Q: What does DFT-r2SCAN give for rhombohedral CdZnTeSe in #160?
A: The net magnetic moment μ is 0.0 μB per atom.

Task: estimate the DFT-r2SCAN result for tetragonal NaPt5Be4 in #123.
Answer: net magnetic moment μ 0.0 μB per atom